Computed values

Formula  Case  Method  Average outward breathing displacement of the defect's nearest neighbours [Å]  Maximum host-atom displacement Δr<sub>max</sub> [Å]
marcasite-type OsP<sub>2</sub>  neutral P monovacancy (V<sub>P</sub>), 24-atom simulation cell  PBE  0.167  0.317